DFT results

KTmS2 (R-3m), electrons
functional: HSE06
peak thermoelectric power factor per relaxation time at 300 K: 13 ×10¹⁰ W/(m K² s)
peak thermoelectric power factor per relaxation time at 600 K: 35 ×10¹⁰ W/(m K² s)
peak thermoelectric power factor per relaxation time at 900 K: 63 ×10¹⁰ W/(m K² s)

MgCu2SiS4 (I-42m, tetragonal)
functional: r²SCAN
c_v at 298 K: 0.563 J/g·K

La2B4O9 (P-1, triclinic), holes
functional: r2SCAN + spin-orbit coupling
remark: The holes are so heavy that they may hop rather than move in bands, which the calculation assumes
Seebeck coefficient S at T = 600 K and doping concentration 1e+18 cm⁻³: 781 μV/K
Seebeck coefficient S at T = 600 K and doping concentration 1e+19 cm⁻³: 583 μV/K
Seebeck coefficient S at T = 600 K and doping concentration 1e+20 cm⁻³: 384 μV/K
Seebeck coefficient S at T = 600 K and doping concentration 1e+21 cm⁻³: 184 μV/K

SrPdIn intermetallic (Pnma, orthorhombic)
functional: r²SCAN
Sr RMS displacement per axis at 0 K: 0.045 Å
Pd RMS displacement per axis at 0 K: 0.044 Å
In RMS displacement per axis at 0 K: 0.041 Å

terbium manganese gallium silicide (Tb3Mn3Ga2Si) (P-62m, hexagonal)
functional: r²SCAN
F_vib including zero-point energy at 50 K: 26 meV per atom
F_vib including zero-point energy at 100 K: 22 meV per atom
F_vib including zero-point energy at 200 K: 0.0 meV per atom
F_vib including zero-point energy at 298 K: -32 meV per atom
F_vib including zero-point energy at 600 K: -176 meV per atom
F_vib including zero-point energy at 1000 K: -427 meV per atom

TiBaTeO6 (P312, trigonal)
functional: r²SCAN
remark: signs depend on the cell's orientation
piezo constant e14: 0.02 C/m²
piezo constant e22: -0.08 C/m²

ordered W0.875Mo0.125 (R-3m, rhombohedral)
functional: r²SCAN
pressure coefficient of the highest-frequency mode: 1.6 cm-1/GPa
Grüneisen parameter γ_i of the highest-wavenumber mode: 2.00
minimum of −∂ln ω_i/∂ln V over modes with ω_i ≥ 50 cm-1: 0.9
bulk modulus B: 316 GPa

calcium magnesium oxide (Ca2MgO3) (P-3m1, trigonal), holes
functional: HSE06 + spin-orbit coupling
Seebeck coefficient S at T = 600 K and doping concentration 1e+18 cm⁻³: 711 μV/K
Seebeck coefficient S at T = 600 K and doping concentration 1e+19 cm⁻³: 514 μV/K
Seebeck coefficient S at T = 600 K and doping concentration 1e+20 cm⁻³: 323 μV/K
Seebeck coefficient S at T = 600 K and doping concentration 1e+21 cm⁻³: 162 μV/K

NaPF6 (Fm-3m, cubic), holes
functional: HSE06 + spin-orbit coupling
remark: The holes are so heavy that they may hop rather than move in bands, which the calculation assumes
Seebeck coefficient S at T = 300 K and doping concentration 1e+18 cm⁻³: 858 μV/K
Seebeck coefficient S at T = 300 K and doping concentration 1e+19 cm⁻³: 660 μV/K
Seebeck coefficient S at T = 300 K and doping concentration 1e+20 cm⁻³: 461 μV/K
Seebeck coefficient S at T = 300 K and doping concentration 1e+21 cm⁻³: 262 μV/K

m-TaS3, T = 300 K
functional: r2SCAN+rVV10
median heat-carrier speed in the most thermally conductive direction: 2.0 km/s
median phonon lifetime (heat-carrying modes, κ_max direction): 14 ps

MnSiO3 (P21/c)
functional: r2SCAN+U
average linear thermal expansion coefficient at 1000 K: 10.6 10⁻⁶/K

In3AsP2 (Cc)
functional: r2SCAN+rVV10 and r2SCAN
Fröhlich α (electrons): 0.092
electron polaron binding energy: 3.5 meV
m*_pol (electron): 0.055 m0
Fröhlich polaron coupling constant for holes: 0.264
polaron binding energy for holes: 10 meV
polaron mass for holes: 0.45 m0